CH2CHCHCH2 adsorbed on Al-terminated theta-CuAl2(001); rev-vdW-DF2 (remark: this method missed its lab check on binding energies); harmonic free energy of adsorption at 10 Pa and 200 °C -0.42 eV; harmonic free energy of adsorption at 10 Pa and 300 °C -0.12 eV; harmonic free energy of adsorption at 10 Pa and 400 °C 0.17 eV
CHCCHCHCCH_ads on ruthenium (10-11); rev-vdW-DF2 (remark: this method missed its lab check on binding energies); harmonic free energy of adsorption at 10 Pa and 200 °C -5.31 eV; harmonic free energy of adsorption at 10 Pa and 300 °C -4.98 eV; harmonic free energy of adsorption at 10 Pa and 400 °C -4.66 eV
HCp adsorbed on the molybdenum (111) surface; r²SCAN+rVV10//rev-vdW-DF2 (remark: the same calculation in rev-vdW-DF2 missed its lab check on binding energies); harmonic free energy of adsorption at 10 Pa and 200 °C -1.28 eV; harmonic free energy of adsorption at 10 Pa and 300 °C -1.00 eV; harmonic free energy of adsorption at 10 Pa and 400 °C -0.72 eV
N2_ads on iridium (211); r²SCAN+rVV10//rev-vdW-DF2 (remark: the same calculation in rev-vdW-DF2 missed its lab check on binding energies); harmonic free energy of adsorption at 10 Pa and 200 °C -0.03 eV; harmonic free energy of adsorption at 10 Pa and 300 °C 0.18 eV; harmonic free energy of adsorption at 10 Pa and 400 °C 0.40 eV
CH3CH2CH2CH3 adsorbed on Si-terminated ZrSi2(021) (axes c < a < b); r²SCAN+rVV10//rev-vdW-DF2 (remark: the same calculation in rev-vdW-DF2 missed its lab check on binding energies); harmonic free energy of adsorption at 10 Pa and 200 °C 0.75 eV; harmonic free energy of adsorption at 10 Pa and 300 °C 0.97 eV; harmonic free energy of adsorption at 10 Pa and 400 °C 1.18 eV
RhCl(CO)2_ads on rhodium (111); optB88-vdW//rev-vdW-DF2 (remark: the same calculation in rev-vdW-DF2 missed its lab check on binding energies); harmonic free energy of adsorption at 10 Pa and 200 °C -2.13 eV; harmonic free energy of adsorption at 10 Pa and 300 °C -1.84 eV; harmonic free energy of adsorption at 10 Pa and 400 °C -1.56 eV
CH3OH adsorbed on Co(0001); rev-vdW-DF2 (remark: this method missed its lab check on binding energies); harmonic free energy of adsorption at 10 Pa and 200 °C 0.59 eV; harmonic free energy of adsorption at 10 Pa and 300 °C 0.82 eV; harmonic free energy of adsorption at 10 Pa and 400 °C 1.04 eV
(CH3)2NNH2_ads on copper (111); r²SCAN+rVV10//rev-vdW-DF2 (remark: the same calculation in rev-vdW-DF2 missed its lab check on binding energies); harmonic free energy of adsorption at 10 Pa and 200 °C 0.15 eV; harmonic free energy of adsorption at 10 Pa and 300 °C 0.41 eV; harmonic free energy of adsorption at 10 Pa and 400 °C 0.67 eV
SiClF3 adsorbed on Si-terminated tetragonal MoSi2(112); r²SCAN+rVV10//rev-vdW-DF2 (remark: the same calculation in rev-vdW-DF2 missed its lab check on binding energies); harmonic free energy of adsorption at 10 Pa and 200 °C 0.85 eV; harmonic free energy of adsorption at 10 Pa and 300 °C 1.07 eV; harmonic free energy of adsorption at 10 Pa and 400 °C 1.30 eV
IrCl(CO)3 on the silicon-terminated IrSi(011) surface, Miller index referred to axes b < a < c; RPBE//rev-vdW-DF2 (remark: the same calculation in rev-vdW-DF2 missed its lab check on binding energies; some starts fell apart, so it may be short-lived); harmonic free energy of adsorption at 10 Pa and 200 °C -0.16 eV; harmonic free energy of adsorption at 10 Pa and 300 °C 0.12 eV; harmonic free energy of adsorption at 10 Pa and 400 °C 0.40 eV
CH4 on the Hf/N-terminated (100) surface of HfN; rev-vdW-DF2 (remark: this method missed its lab check on binding energies; the program warned about an electronic state); harmonic free energy of adsorption at 10 Pa and 200 °C 0.71 eV; harmonic free energy of adsorption at 10 Pa and 300 °C 0.89 eV; harmonic free energy of adsorption at 10 Pa and 400 °C 1.07 eV
SiCl2I2 adsorbed on Si-terminated CoSi2(111); rev-vdW-DF2 (remark: this method missed its lab check on binding energies); harmonic free energy of adsorption at 10 Pa and 200 °C 0.77 eV; harmonic free energy of adsorption at 10 Pa and 300 °C 1.03 eV; harmonic free energy of adsorption at 10 Pa and 400 °C 1.30 eV